Simulation summary

Mn4CrTi3 (P4/mmm, no. 123) / DFT-r2SCAN / states at the Fermi level per eV per atom of its element (Ti 3d): 0.59 / states at the Fermi level per eV per atom of its element (Cr 3d): 0.45 / states at the Fermi level per eV per atom of its element (Mn 3d): 0.72
IrRhNi2 (Pmm2, no. 25) / DFT-r2SCAN / states at the Fermi level per eV per atom of its element (Ni 3d): 1.12 / states at the Fermi level per eV per atom of its element (Rh 4d): 1.09 / states at the Fermi level per eV per atom of its element (Ir 5d): 1.04